| Formula | Symmetry | Method | Result |
|---|---|---|---|
| BiOS | I4/mmm, tetragonal | HSE06 | theoretical minimum direct band gap 1.76 eV; theoretical band-gap energy (incl. SOC) 0.93 eV; theoretical minimum direct band gap with spin-orbit coupling 1.55 eV |
| C14H12N2O5 | P-1, triclinic | HSE06 | theoretical minimum direct band gap 3.13 eV; theoretical band-gap energy (incl. SOC) 3.12 eV |
| Cs2TeF6 | P6_3mc, hexagonal | HSE06 | theoretical minimum direct band gap 5.73 eV; theoretical band-gap energy (incl. SOC) 5.59 eV; theoretical minimum direct band gap with spin-orbit coupling 5.61 eV |
| RbBe2ScCl8 | R-3, rhombohedral | HSE06 | theoretical minimum direct band gap 4.45 eV; theoretical band-gap energy (incl. SOC) 4.41 eV |
| Pb2Sb2Te5 | P-3m1, trigonal | HSE06 | theoretical minimum direct band gap 0.69 eV; theoretical band-gap energy (incl. SOC) 0.13 eV; theoretical minimum direct band gap with spin-orbit coupling 0.13 eV |
| (NH4)2Si(NH3)S3·2NH3 | P-1 | HSE06 | theoretical minimum direct band gap 4.75 eV; theoretical band-gap energy (incl. SOC) 4.69 eV |
| C18H38Cl4CrO4Zn2 | P-1, triclinic | HSE06 | theoretical minimum direct band gap 3.64 eV |
| Cs3Ag3Sb2 | R-3m, rhombohedral | HSE06 | theoretical minimum direct band gap 1.97 eV; theoretical band-gap energy (incl. SOC) 1.74 eV; theoretical minimum direct band gap with spin-orbit coupling 1.96 eV |
| ordered In1.5Ga0.5O3 | R-3, rhombohedral | HSE06 | theoretical minimum direct band gap 3.08 eV; theoretical band-gap energy (incl. SOC) 3.00 eV |
| TaO(AsO4) | P4/n | HSE06 | theoretical minimum direct band gap 5.65 eV; theoretical band-gap energy (incl. SOC) 5.35 eV; theoretical minimum direct band gap with spin-orbit coupling 5.62 eV |
| RbNa3Pa4O12 | Im-3 | HSE06 | theoretical minimum direct band gap 5.19 eV; theoretical band-gap energy (incl. SOC) 4.37 eV; theoretical minimum direct band gap with spin-orbit coupling 4.50 eV |
| CuHfF6 | Fm-3m, cubic | r2SCAN | theoretical minimum direct band gap 1.01 eV; theoretical band-gap energy (incl. SOC) 0.84 eV |
| TlLa2FeO6 | P2_1/c, monoclinic | r²SCAN+U | theoretical minimum direct band gap 1.82 eV; theoretical band-gap energy (incl. SOC) 1.81 eV |
| LiAgHfCl6 | P-31c, trigonal | HSE06 | theoretical minimum direct band gap 4.31 eV; theoretical band-gap energy (incl. SOC) 4.23 eV; theoretical minimum direct band gap with spin-orbit coupling 4.27 eV |
| C2H8N2O7V2Zn2 | P2_1, monoclinic | HSE06 | theoretical minimum direct band gap 4.72 eV; theoretical band-gap energy (incl. SOC) 4.67 eV |
| K2HfBr5Cl | I4mm, tetragonal | r²SCAN+rVV10 | theoretical minimum direct band gap 3.45 eV; theoretical band-gap energy (incl. SOC) 3.29 eV |
| Eu2ZnP2 | Cmc21 | HSE06 | theoretical minimum direct band gap 0.46 eV |
| Tl2Pb(TeO3)2 | R-3m | HSE06 | theoretical minimum direct band gap 3.03 eV; theoretical band-gap energy (incl. SOC) 2.90 eV; theoretical minimum direct band gap with spin-orbit coupling 2.90 eV |
| SrGa2(P2O7)2 | P-1, triclinic | HSE06 | theoretical minimum direct band gap 6.79 eV; theoretical band-gap energy (incl. SOC) 6.72 eV |
| BiTe2 | C2/m, monoclinic | GW (G₀W₀@r²SCAN) | theoretical minimum direct band gap 0.77 eV; quasiparticle renormalization factor Z at the VBM 0.75; quasiparticle weight at the conduction band minimum 0.76 |
| CuCr3(PO4)4 | Pm, monoclinic | HSE06 | theoretical minimum direct band gap 0.59 eV |
| ordered Hg0.5Zn0.5O | Pna2_1, orthorhombic | r2SCAN | theoretical minimum direct band gap 1.68 eV; theoretical band-gap energy (incl. SOC) 1.45 eV |
| SrCaLaBiO6 | Pc, monoclinic | HSE06 | theoretical minimum direct band gap 4.16 eV; theoretical band-gap energy (incl. SOC) 3.96 eV; theoretical minimum direct band gap with spin-orbit coupling 4.17 eV |
| ScHBr2 | R3m, rhombohedral | HSE06 | theoretical minimum direct band gap 3.71 eV; theoretical band-gap energy (incl. SOC) 3.50 eV |
| AuIn2S3Cl | R-3m, rhombohedral | r2SCAN | theoretical minimum direct band gap 0.56 eV; theoretical band-gap energy (incl. SOC) 0.49 eV |
| Cs2TeS4 | C2/m | HSE06 | theoretical minimum direct band gap 2.43 eV; theoretical band-gap energy (incl. SOC) 2.16 eV; theoretical minimum direct band gap with spin-orbit coupling 2.40 eV |
| Cs2BaTa2O7 | I4/mmm, tetragonal | HSE06 | theoretical minimum direct band gap 3.97 eV; theoretical band-gap energy (incl. SOC) 3.55 eV; theoretical minimum direct band gap with spin-orbit coupling 3.89 eV |
| CaBi3O(PO4)3 | P2_1/m, monoclinic | HSE06 | theoretical minimum direct band gap 3.30 eV; theoretical band-gap energy (incl. SOC) 2.87 eV; theoretical minimum direct band gap with spin-orbit coupling 2.92 eV |
| BaFeF6 | I4/mmm, tetragonal | r²SCAN+U | theoretical minimum direct band gap 0.54 eV |
| RbTlRhF6 | P312, trigonal | HSE06 | theoretical minimum direct band gap 0.93 eV |
| Cs6Au5H | C2/m, monoclinic | r2SCAN | theoretical minimum direct band gap 2.01 eV; theoretical band-gap energy (incl. SOC) 1.95 eV |
| colquiriite-type LiCaGaF6 | - | GW (G₀W₀@r²SCAN) | theoretical minimum direct band gap 11.84 eV; quasiparticle renormalization factor Z at the VBM 0.81; quasiparticle weight at the conduction band minimum 0.89; theoretical band-gap energy (incl. SOC) 11.76 eV; theoretical minimum direct band gap with spin-orbit coupling 11.83 eV |